DFT results

We ran r2SCAN meta-GGA on Zn replacing Cd (next to 3 S and 1 Te) in Cd3S2Te in Cm, #8 (1/15 substitution) and found that its a-axis lattice constant is 7.399 Å, its lattice parameter b is 12.92 Å, its unit-cell parameter c is 4.295 Å, its mean distance between the dopant and its 4 nearest neighbours is 2.448 Å and its relative variation of the volume per atom is -1.651 %.
We ran r2SCAN meta-GGA on InPdCa4 in C2/c, #15 and found that its a-axis lattice constant is 9.210 Å, its lattice parameter b is 14.01 Å, its unit-cell parameter c is 6.053 Å, its density ρ is 3.465 g/cm³, its mean nearest-neighbor separation is 3.076 Å and its ∠(a, c) of the conventional cell is 110.5 deg.
We ran HSE06 hybrid DFT on Ag2BeSiSe4 in I-4, #82 and found that its a-axis lattice constant is 5.908 Å and its unit-cell parameter c is 10.28 Å.
We ran GGA-PBEsol on Al3FeTi2 in P6_3/mmc, #194 and found that its a-axis lattice constant is 5.040 Å, its unit-cell parameter c is 7.910 Å, its density ρ is 4.439 g/cm³, its mean nearest-neighbor separation is 2.577 Å and its minimum distance between any two atoms is 2.453 Å.
When PbCd2SrTe4 in P2/m, #10 is calculated with r2SCAN meta-GGA, the a-axis lattice constant is 7.783 Å, the lattice parameter b is 4.509 Å, the unit-cell parameter c is 7.776 Å, the density ρ is 6.644 g/cm³, the mean nearest-neighbor separation is 3.114 Å and the mean bond length at the Cd site for 6-fold coordination is 3.080 Å.
When Nb substituting for Hf in HfTiGe in P4/nmm (1 in 8) is calculated with r2SCAN meta-GGA, the a-axis lattice constant is 3.774 Å, the unit-cell parameter c is 7.359 Å, the mean distance between the dopant and its 5 nearest neighbours is 2.747 Å and the relative variation of the volume per atom is -1.021 %.
We ran GGA-PBEsol on P substituting for O (site 4 of 4) in TiVO4 in P21/m (1 in 16) and found that its a-axis lattice constant is 5.547 Å, its lattice parameter b is 3.637 Å, its unit-cell parameter c is 8.960 Å, its mean distance between the dopant and its 2 nearest neighbours is 2.268 Å and its relative variation of the volume per atom is -5.310 %.
When W substituting for Al in AgAlTe2 in I-42d (1 in 8) is calculated with r2SCAN meta-GGA, the a-axis lattice constant is 6.369 Å, the unit-cell parameter c is 12.14 Å, the mean distance between the dopant and its 4 nearest neighbours is 2.627 Å and the relative variation of the volume per atom is 0.164 %.